Computed values

orthorhombic PbCdSnTe3 (Imm2)
functional: r²SCAN
formation energy from the elements: -0.4 eV/atom

monoclinic SrVSbO6 (Cm)
functional: MS2
remark: doubtful
average electron effective mass: 3.69 mₑ